formula & space group & case & theory & calculated gap between filled and empty levels [eV] & net spin moment of the cell [μB] & largest spin moment on one atom [μB] \\
\hline
orthorhombic magnesium silicon nitride & Pna2₁, no. 33 & Au substitutional on Si, dopant: Au, 12.5% & DD-r2SCANH & 2.540 & 3 & 0.723 \\